{"compound": "tetragonal AgRa₂ReS₄O₂", "space_group": "I4/mmm", "method": "PET-MAD-S 1.6 (machine-learned potential)", "remark": "doubtful: the cell and its end members may not have kept one structure", "mixing energy relative to AgRa₂ReO₆ and AgRa₂ReS₆ in the Fm3̄m structure [meV per atom]": -45.71}